DFT-HSE06 gives the B-B pair (BC–BSi) in 4H-carborundum (#186) (4H polytype, charge -1, spin 1/2, on the hexagonal site of Si and the quasi-cubic site of C, about Cs symmetry, nucleus: C with 1 B at 1.70 Å and 3 Si at 1.89 to 1.91 Å, 2.94 Å from the atom with the most spin) an isotropic ¹³C hyperfine coupling constant of 10.9 MHz, a ¹³C anisotropic hyperfine parameter b (A∥ = a + 2b) of 4.45 MHz, a Voronoi spin population of the atom of 0.040 electrons, a PAW-sphere s spin population of the atom of 0.002 electrons and a site-projected net spin of p character (PAW sphere) of 0.020 electrons.
DFT-HSE06 gives a substitutional Cl impurity (ClC) in diamond (carbon) (charge +2, spin 1/2, about C3v symmetry, nucleus: C with 4 C at 1.48 to 1.55 Å, 1.48 Å from the atom with the most spin, mean of 3 alike) an isotropic ¹³C hyperfine coupling constant of -20.9 MHz, a ¹³C anisotropic hyperfine parameter b (A∥ = a + 2b) of 0.90 MHz, a Voronoi spin population of the atom of -0.005 electrons, a PAW-sphere s spin population of the atom of -0.003 electrons and a site-projected net spin of p character (PAW sphere) of -0.014 electrons.